Computed values

DFT (PBE) gives In3Sc3YN7 [I4mm] a frequency of the lowest Γ-point optical mode (negative values denote imaginary frequencies) of 73.26 1/cm. HSE06@PBE gives ordered In0.5Ga0.5S0.25Se0.75 [P3m1] (under an applied pressure of 0.5 GPa) a theoretical band-gap energy of 1.31 eV. r2SCAN meta-GGA gives Mg3As2 [Pn-3m] (under biaxial strain of +2.4% in the (001) plane, other dimensions fixed) an E_strain of 10.70 meV/atom and a direction-averaged in-plane stress σ_ip (positive for tension) of 2.899 GPa. r2SCAN meta-GGA gives Mn2PBr [R3m] (under an applied pressure of 2 GPa) (remark: not the ground state) a net magnetic moment μ of 1.98 μ_B/atom. DFT-LDA predicts that PbCsCl2Br perovskite [P4/mmm] has a conduction-band effective mass of 0.20 m₀. MACE-MPA-0 (machine-learned potential) gives TiO2-II [Pbcn] (-0.8% uniaxial strain along [001]) a frequency of the lowest Γ-point optical mode (negative values denote imaginary frequencies) of 114.0 1/cm. PW91 gives ordered W0.5Mo0.5IrCo2 [Amm2] a net magnetic moment μ of 0.19 μ_B/atom. r2SCAN meta-GGA gives a 2D slab of GaAs an electron affinity of 4.76 eV. DFT (PBEsol) predicts that lautite (CuAsS) [Pnma] has a DOS near E_F (about ±0.4 eV) of 0.105 states/eV per atom. PET-OMat-S (machine-learned potential) predicts that NbVS4 [Cmmm] has a mean atomic volume of 19.3 Å3/atom. SevenNet-l3i5+D3(BJ) (machine-learned potential) predicts that CrBr2 [P-1] has a mean atomic volume of 26.0 Å3/atom. DFT (PBEsol) predicts that PbSiAs2 [R3m] (lattice parameters set to PbSiSb2 values) has a DOS near E_F (about ±0.2 eV) of 0.550 states/eV per atom and a mean Fermi speed of 6.142 10⁵ m/s. DFT (PBE) predicts that a sheet of ZnBi2Te4 (+3.6% biaxial strain in its plane) has an E_strain of 15.50 meV/atom and a mean in-plane 2D stress (positive = tensile) of 2.784 N/m. PBE+D3(BJ) gives ordered AlSe0.5S0.5 [P-6m2] ((0001) in-plane biaxial strain of -3.6%) a mean atomic volume of 21.6 Å3/atom. GLLB-SC predicts that TiGeN2O [Cc] (applied [001]–[100] shear of +2.25%) has a direction-averaged hole mass m_h (harmonic mean) of 2.361 m₀. When Pb2SiO4 (phase not stated) is measured, the formation enthalpy is -1363.1 kJ/mol, or -2.0182 eV/atom (298 K). RPBE gives Pb2SiO4 [I4/mmm] (remark: doubtful: it includes the strain energy of another functional's geometry) a ΔH_f of -1.46 eV atom⁻¹.